Simulation summary

Q: What does HSE06 on r2SCAN geometries give for an H atom (neighbours Ga at 1.66 Å (which has 4 O), Zn at 1.84 Å (4 O); nearest O at 2.49 and 2.62 Å) at an O vacancy holding one H (charge -1; as H on metal; the missing O was bonded to 1 In, 1 Ga and 2 Zn; nearest metals Zn at 1.7 Å, Ga at 2.0 Å, Zn at 2.3 Å, In at 2.5 Å and Zn at 3.2 Å) in amorphous InGaZnO₄ with a low mass density of 4.75 g cm⁻³ (remark: such values missed their lab check, which had only other elements; a learned potential made the glass; it may ionize in a larger cell; metals trap two of the electrons, and in HSE06 such forms are almost never as stable as charge +1)?
A: The quadrupole coupling C_Q of ²H is 0.071 MHz and the field-gradient asymmetry η is 0.09.

Task: estimate the LAK on r2SCAN geometries result for an H atom (neighbours Zn at 1.65 Å (which has 3 O), Zn at 1.67 Å (3 O); nearest O at 2.88 and 2.96 Å) at an O vacancy holding one H (charge -1; as H on metal; the missing O was bonded to 1 In and 2 Zn; nearest metals Zn at 1.9 Å, Zn at 2.3 Å, Zn at 2.9 Å, In at 2.9 Å and Zn at 3.3 Å) in a-In–Ga–Zn–O with cation ratio In:Ga:Zn = 1:1:2 (remark: such values missed their lab check, which had only other elements; a learned potential made the glass; it may ionize in a larger cell; metals trap two of the electrons, and in HSE06 such forms are almost never as stable as charge +1; includes a lasting rearrangement of the glass; the sign means little, as η is near 1).
Answer: quadrupole coupling C_Q of ²H -0.047 MHz and field-gradient asymmetry η 0.97

Task: estimate the r²SCAN result for an H atom (neighbours Ga at 1.52 Å (which has 4 O); nearest O at 2.38 and 2.53 Å) at an O vacancy holding two H (charge 0; as two H on metals; the missing O was bonded to 3 Ga; nearest metals Ga at 1.8 Å, Ga at 1.8 Å, Ga at 2.5 Å, Ga at 3.1 Å and Ga at 3.5 Å) in Ga₂O₃ (amorphous) (remark: such values missed their lab check, which had only other elements; a learned potential made the glass).
Answer: quadrupole coupling C_Q of ²H 0.083 MHz and field-gradient asymmetry η 0.06

Q: What does LAK on r2SCAN geometries give for an H atom (neighbours Zn at 1.60 Å (which has 3 O), Zn at 1.73 Å (4 O); nearest O at 2.71 and 2.76 Å) at an O vacancy holding two H (charge +2; as one H on metal and a hydroxyl; the missing O was bonded to 2 In and 2 Zn; nearest metals Zn at 1.8 Å, Zn at 2.3 Å, In at 2.5 Å, In at 2.6 Å and Zn at 2.8 Å) in indium zinc oxide (amorphous, 1 In per 3 Zn) (remark: such values missed their lab check, which had only other elements; a learned potential made the glass; the sign means little, as η is near 1)?
A: The quadrupole coupling C_Q of ²H is 0.050 MHz and the field-gradient asymmetry η is 0.89.

Task: estimate the r²SCAN result for an H atom (of a hydroxyl; nearest O at 0.976 and 2.08 Å; its O has Zn at 2.08 Å (which has 5 O), In at 2.27 Å (6 O), In at 2.31 Å (4 O)) at interstitial H (charge -1; as a hydroxyl; nearest metals Zn at 2.3 Å, In at 2.4 Å, In at 2.7 Å, In at 2.8 Å and In at 3.0 Å) in a-In–Ga–Zn–O with cation ratio In:Ga:Zn = 3:1:2 (remark: such values missed their lab check, which had only other elements; a learned potential made the glass; metals trap two of the electrons, and in HSE06 such forms are almost never as stable as charge +1; includes a lasting rearrangement of the glass).
Answer: quadrupole coupling C_Q of ²H 0.268 MHz and field-gradient asymmetry η 0.04

Q: What does HSE06 on r2SCAN geometries give for an H atom (of a hydroxyl; nearest O at 0.971 and 2.12 Å; its O has Zn at 2.08 Å (which has 5 O), In at 2.27 Å (6 O), In at 2.32 Å (6 O)) at interstitial H (charge +1; as a hydroxyl; nearest metals Zn at 2.4 Å, In at 2.5 Å, In at 2.8 Å, Ga at 2.9 Å and Zn at 2.9 Å) in amorphous In-Ga-Zn oxide (In:Ga:Zn = 1:3:2) (remark: such values missed their lab check, which had only other elements; a learned potential made the glass)?
A: The quadrupole coupling C_Q of ²H is 0.288 MHz and the field-gradient asymmetry η is 0.04.